Simulation summary

CeIrH$_3$ (space group Cmcm, #63)
functional: r2SCAN
lightness (L*): 71
a* value: 6
CIE b*: 7
CIELAB chroma C*: 9

La$_2$NiIr$_4$Si$_3$ (space group P-4m2, #115)
functional: r2SCAN
remark: metallic, and in good metals electrons carry most of the heat
ratio of bulk modulus to shear modulus: 2.71
speed of sound (longitudinal): 4.82 km s⁻¹
transverse elastic wave velocity v$_t$: 2.40 km s⁻¹
mean sound speed: 2.69 km s⁻¹
Debye temperature: 308 K
minimum lattice contribution to the thermal conductivity: 0.79 W m-1 K-1

V$_5$Al (space group Cmmm, #65)
functional: r2SCAN
elastic stiffness C44: 78.4 GPa
elastic stiffness C55: 101 GPa
elastic stiffness C66: 65.4 GPa

WPd$_5$Cu$_4$ (space group P4/mmm, #123)
functional: r2SCAN
computed electronic band gap E$_g$ with SOC included: 0.00 eV